Formula, System, Method, Remark, Result
bare GaP(110), "etch step *GaCl2 + Cl2(g) → *GaCl2-Cl + Cl (on 1 P), where Cl is shared with Ga (Cl2 splitting its Cl-Cl bond; once the site has reacted with 2 Cl2), 1.25 nm² cell", r²SCAN+rVV10, the molecule first splits at other atoms; the saddle covers only a later part of the step; charges from the smooth valence density, AIM atomic charge of the reacting Ga at the TS geometry 1.39 e; AIM atomic charge of the reacting P at the TS geometry -0.65 e
"Si0.5Ge0.5 (100) (2×1) dimer-reconstructed surface, one H per dimer atom, with 6.5 extra O/nm²", "recoil ejection of SiO from the surface, kick along the outward surface normal applied to SiO as a unit, bridging ligands included, 1 Si-Ge, 2 Si-O and 1 O-Si surface bonds, Si 2.45 Å beneath the topmost atom, 1.22 nm² supercell, T = 0 K", r²SCAN molecular dynamics, not checked against measurements, "estimated residual outward kinetic energy of SiO after escape, for a recoil energy of 17.73 eV 1.04 eV"
"silylated SiO2 (α-cristobalite, (101) face) with 2.4 –OSi(CH₃)₃ and 2.4 residual OH per nm²", "F atom (in F3S; bonded to S; F-S 1.73 Å; one of 2 alike) of reacted SF4 (split into CH3F3S (with CH3 from the slab, with no bond to the surface) and F (on Si)), surface concentration Γ = 0.61 nm⁻²", PBEsol ΔSCF on r²SCAN+rVV10 geometries, not checked against measurements; one of several forms of this termination; other products may be lower, F 1s core-level shift vs. the mean of the 4 F atoms bonded to S in gas-phase SF4 -3.88 eV
initially clean Si(100)-p(2×2) buckled-dimer surface with Cl at a coverage of 10.2 × 10¹⁴ cm⁻², "one impact of a neutral 25 eV Kr atom, normal-incidence trajectory, lateral offset 1.55 Å from Cl (0.7 Å below top) and 1.81 Å from Cl (1.9 Å below top), T = 0 K, depths from the top host atom (positive into the slab)", r²SCAN molecular dynamics, "one trajectory, not a mean", nearest-neighbor distance of the projectile at t = 47.2 fs 2.34 angstrom; nearest-neighbor distance of the projectile at t = 58.9 fs 2.15 angstrom; nearest-neighbor distance of the projectile at t = 126.6 fs 2.56 angstrom; nearest-neighbor distance of the projectile at t = 258.6 fs 2.70 angstrom; nearest-neighbor distance of the projectile at t = 393.6 fs 3.18 angstrom; nearest-neighbor distance of the projectile at t = 516.6 fs 4.02 angstrom